First-principles data

According to PBE, Ti3InN4 in Pm-3m has a bulk modulus B of 237 GPa. According to WC, a 2D slab of ordered In0.5Ga0.5S has a theoretical energy band gap of 1.7 eV. According to PBE, NiW3 in Fm-3m (remark: doubtful: it includes the strain energy of another functional's geometry) has a formation enthalpy of 0.3 eV/atom. According to LDA, platinum disulfide in P63/mmc has a formation enthalpy of 0.0 eV/atom. When PtS2 (P-3m1) is measured, the formation enthalpy is -109.16 kJ/mol (298 K). At the PBE+D3(BJ) level, Al3B5N8 in Pm shows a formation enthalpy of -0.9 eV/atom. At the PBE+U level, GdRh3Hg3Ge4 in P-6m2 shows a magnetization M of 0.7 μB/atom. At the LDA (VWN) level, Ta2O5 in I4/mmm shows a theoretical energy band gap of 1.6 eV. In the lab, Ta2O5 (phase not stated) shows a band gap of 4.0 eV. At the MACE-MPA-0 (machine-learned potential) level, BaSnO2Cl2 in P4mm shows a volume of 22 Å³/atom.